Computed values

| Compound | Symmetry | Theory | Result |
|---|---|---|---|
| Tl2AgScCl6 | R-3 | r2SCAN+rVV10 | in-plane (ab) electron effective mass 3.0 mₑ; electron m* (∥ c) 3.3 mₑ |
| K2ErIO6 | R-3m | DFT-r2SCAN | in-plane (ab) electron effective mass 1.1 mₑ; electron m* (∥ c) 0.60 mₑ |
| orthorhombic Ba$_{2}$YAlTe$_{5}$ (barium yttrium aluminum telluride) | No. 36 | r2SCAN+rVV10 | electron effective mass along a 0.21 mₑ; electron m* (∥ c) 0.81 mₑ; electron effective mass along the b axis 1.8 mₑ |
| RbLi2YCl6 | R-3 | r2SCAN+rVV10 | in-plane (ab) electron effective mass 2.4 mₑ; electron m* (∥ c) 21 mₑ |
| KLiPbS2 | C2/m | r2SCAN+rVV10 | electron effective mass along the b axis 0.22 mₑ; effective mass m$_{n}$* for electrons 18° away from the c axis 0.45 mₑ; electron effective mass m* along a direction tilted 18° from the reciprocal axis a* 0.67 mₑ |
| Rb2AuPuO6 | I4/mmm | DFT-r2SCAN | in-plane (ab) electron effective mass 2.7 mₑ |
| triclinic O$_{12}$PRbS$_{2}$Sb$_{2}$ | No. 2 | DFT-r2SCAN | m$_{e}$* at 17° from a 0.67 mₑ; effective electron mass at 14° to the [1$\bar{1}$1] direction 2.9 mₑ; effective electron mass at 13° to the [1$\bar{1}$$\bar{1}$] direction 11 mₑ |
| CaLa2ZrO6 | R-3 | DFT-r2SCAN | in-plane (ab) electron effective mass 9.6 mₑ; electron m* (∥ c) 6.7 mₑ |